{"formula": "HCOOH on the 0.5 ML threefold-O (2×1) precovered W(110) surface", "case": "coverage 0.88 per nm², reacted: split into CH2O (on W) and O (on W), 1 C-O bond opened", "xc": "rev-vdW-DF2", "remark": "not checked against measurements; other products may be lower", "reactive adsorption energy from the gas (negative if exothermic) [eV]": -1.95}